Calculated properties

Li₂FeSbO₆ (space group R3) by PBE => magnetization M 0.00 μB/atom
CaVO3 (space group P21/c) by r2SCAN+U => magnetization M 0.20 μB/atom
MoAu2Al7 (space group I4/mmm) by r²SCAN => magnetization M 0.00 μB/atom
PbPtF₄ (lead platinum fluoride) (space group I4/mcm) by HSE06 => magnetization M 0.00 μB/atom
Cs2PtI5 (space group P4/mmm) by r2SCAN+rVV10 => magnetization M 0.00 μB/atom
BaNb2O6 (space group Pbam) by r²SCAN => magnetization M 0.00 μB/atom
Ta₃IrB₃ (tantalum iridium boride) (space group Cmcm) by PBE => magnetization M 0.00 μB/atom
NaTa(BO3)2 (space group R-3) by HSE06 => magnetization M 0.00 μB/atom
Na₃Ni₅O₁₀Br₂ (space group P1) by r2SCAN+rVV10 (remark: the magnetic order is undecided) => magnetization M 0.00 μB/atom
Bi2ZnTe4 (space group R3m) by r2SCAN+rVV10 => magnetization M 0.00 μB/atom
Pa2W2O11 (space group C2/m) by r²SCAN => magnetization M 0.00 μB/atom
Mn2Co2NiSn (space group P-3m1) by PBE => magnetization M 1.67 μB/atom